[r2SCAN+rVV10] Sn5Se5S (space group C2/m) (remark: metallic, and in good metals electrons carry most of the heat): ratio of bulk to shear moduli (K/G) = 2.24, longitudinal elastic wave velocity (vl) = 3.74 km s⁻¹, transverse elastic wave velocity vt = 1.98 km s⁻¹, average acoustic velocity = 2.21 km s⁻¹, θD = 221 K, lower limit of lattice thermal conductivity = 0.48 W/m·K
[DFT-r2SCAN] In3Pt2Ca3 (space group P-62m): average QTAIM charge of Ca = 1.37 e, average QTAIM charge of Pt = -1.60 e, average QTAIM charge of In = -0.31 e
[DFT-r2SCAN] ZnRh3Mo2 (space group P4/mmm): density of states at the Fermi energy = 0.55 per eV per atom
[r2SCAN+rVV10] C20H36Cl2CuN12O8 (space group P-1): occupation n_2p per N atom = 3.5, occupied N 2p band centre relative to the VBM = -5.64 eV, occupation n_1s per H atom = 0.6, occupied H 1s band centre relative to the VBM = -6.34 eV, occupation n_3p per Cl atom = 1.4, occupied Cl 3p band centre relative to the VBM = -9.20 eV
[DFT-r2SCAN] cubic Laves phase Al2Lu (space group Fd-3m): bare plasma frequency ωpl = 4.31 eV, root mean square (RMS) electron velocity on the Fermi surface = 4.89 ×10⁵ m/s, ρ0 × λ = 14.3 ×10⁻¹⁶ Ω m²
[DFT-r2SCAN] Ni13Lu4C4 (space group Cmmm): imaginary part of the interband dielectric function at 0.5 eV = 72, imaginary part of the interband dielectric function at 0.75 eV = 51, imaginary part of the interband dielectric function at 1 eV = 35, imaginary part of the interband dielectric function at 1.25 eV = 27, imaginary part of the interband dielectric function at 1.5 eV = 23, imaginary part of the interband dielectric function at 2 eV = 19
[r2SCAN+rVV10] K2CuBr2Cl (space group Cmcm): electron effective mass for density of states calculations = 0.45 m_0, NC (300 K) = 7.7e+18 per cm³, ΔE to next CB = 1.52 eV, effective mass of holes = 6.0 m_0, density of states effective mass of holes = 6.2 m_0, Nv at room temperature = 3.9e+20 per cm³
[r2SCAN+rVV10] C14H10F4N2O4 (space group P-1): distance between the nearest hydrogen and oxygen atoms = 1.03 Å, distance between the nearest carbon and hydrogen atoms = 1.08 Å, distance between the nearest carbon and oxygen atoms = 1.22 Å, distance between the nearest carbon and fluorine atoms = 1.32 Å, distance between the nearest carbon and nitrogen atoms = 1.33 Å, shortest C–C distance = 1.38 Å
[DFT-r2SCAN] BiSnAg2 (space group P4/mmm), 119Sn nuclear gamma resonance (NGR) spectrum: Sn Mössbauer isomer shift with respect to CaSnO3 or SnO2 = 2.81 mm/s, electric quadrupole splitting at the tin nucleus = 0.16 mm/s, Vzz at the Sn nucleus = -1.87 ×10²¹ V/m², η of the EFG at Sn = 0.00
[DFT-r2SCAN] Hf2Ti3Bi2 (space group C2/m): d ln μ/d ln V of the magnetic moment μ = 1.63, B = 95.4 GPa
[DFT-r2SCAN] ordered PrOBr0.5Cl0.5 (space group P4mm): electron effective mass for density of states calculations = 0.53 m_0, NC (300 K) = 9.8e+18 per cm³, ΔE to next CB = 0.31 eV, effective mass of holes = 1.8 m_0, density of states effective mass of holes = 4.2 m_0, Nv at room temperature = 2.2e+20 per cm³
[DFT-r2SCAN] CaGeO3 wollastonite (space group P-1): average QTAIM charge of Ca = 1.64 e, average QTAIM charge of Ge = 2.45 e, average QTAIM charge of O = -1.36 e
[DFT-r2SCAN] IrNdGe2 (space group Immm): imaginary part of the interband dielectric function at 3 eV = 14, imaginary part of the interband dielectric function at 5 eV = 11
[DFT-r2SCAN] Sn3AlNb12 (space group Pmmm): Vzz at the Al nucleus = -0.43 ×10²¹ V/m², η of the EFG at Al = 0.03, magnitude of e²qQ/h at the Al site = 1.53 MHz, maximum aluminum nuclear quadrupole resonance (NQR) frequency = 0.460 MHz
[DFT-r2SCAN] In2Ca5P6 (space group Pbam): shear modulus = 37.8 GPa, Young's modulus (Y) = 93.3 GPa, Poisson's ratio σ = 0.23, crystallographic density Dx = 3.36 g/cm3, B = 58.0 GPa, elastic anisotropy (universal index) = 0.19
[DFT-r2SCAN] NiFeZr2Sb2 (space group I-42d): Vzz at the Ni nucleus = -0.43 ×10²¹ V/m², η of the EFG at Ni = 0.00, magnitude of e²qQ/h at the Ni site = 1.67 MHz, maximum nickel nuclear quadrupole resonance (NQR) frequency = 0.834 MHz, Vzz at the Sb nucleus = -4.88 ×10²¹ V/m², η of the EFG at Sb = 0.84
[r2SCAN+rVV10] Sn2SiSe4 (space group P2_1/m): average QTAIM charge of Sn = 0.97 e, average QTAIM charge of Si = 2.25 e, average QTAIM charge of Se = -1.05 e
[DFT-r2SCAN] Zr8Pd3Zn (space group P4/mmm): shear modulus = 50.4 GPa, Young's modulus (Y) = 133 GPa, Poisson's ratio σ = 0.32, crystallographic density Dx = 7.68 g/cm3, B = 121 GPa, elastic anisotropy (universal index) = 0.76
[DFT-r2SCAN] Ni2MgCeAs2 (space group P-3m1): arsenic 4s band centre (filled states only, Fermi level at zero) = -11.73 eV, occupation n_4p per As atom = 4.0, arsenic 4p band centre (filled states only, Fermi level at zero) = -3.96 eV
[r2SCAN+rVV10] GaPo (space group P-6m2): atomic volume = 33 A^3/atom
[DFT-r2SCAN] GaZr4C2Sb (space group P-6m2): density of states at the Fermi energy = 0.39 per eV per atom
[DFT-r2SCAN] Ta5NbRu6 (space group Immm): bulk modulus K = 265 GPa
[r2SCAN+rVV10 shifted to the HSE06 gap] CeSe2Br2 (space group C2/m): long-wavelength refractive index = 2.48, ε∞ = 6.15, refractive index n (λ = 589 nm) = 2.76, optical anisotropy Δn in the long-wavelength limit = 0.181, birefringence at a wavelength of 589 nm = 0.155, photon energy hν at the 1 per micron onset of direct absorption = 1.57 eV
[DFT-HSE06] VK2F5 (space group Immm): largest sphere-integrated V moment magnitude = 1.53 Bohr magnetons